Simulation summary

underdense amorphous InGaZnO$_{4}$ of density 4.75 g/cm³, O atom (neighbours Ga at 1.78 Å (which has 4 O), Ga at 1.79 Å (3 O); 2.83 Å from the defect) at interstitial H (charge -1; as H on metal; nearest metals Ga at 1.6 Å, Ga at 3.3 Å, Zn at 3.5 Å, Zn at 3.5 Å and Ga at 3.6 Å) by r²SCAN (remark: not checked against measurements; a learned potential made the glass; usually not the lowest form at this charge; includes a lasting rearrangement of the glass; without the cell's charged background, about 0.2 eV higher per unit of positive charge; with the core hole its sign may differ) → initial-state O 1s binding energy relative to the average for oxygen in the defect-free film -1.53 eV, defect-induced initial-state shift in the O 1s binding energy of the same atom -0.86 eV